r2SCAN+rVV10 predicts that a full inhibitor layer of aniline (bound by aniline → C6H6N* + H*) on clean (111) face of CoSi2 exposing a Si-Co-Si triple layer (1.10 nm² periodic slab, molecular surface concentration 3.6 nm⁻²) has a mean length of the N-Co bonds to the surface of 2.12 Å, a mean length of the N-Si bonds to the surface of 1.79 Å, a mean Bader charge of a molecule's largest adsorbed fragment of -0.71 e and a change in the cell's dipole moment from the uninhibited surface (positive if its positive end points outward) of 1.04 e Å.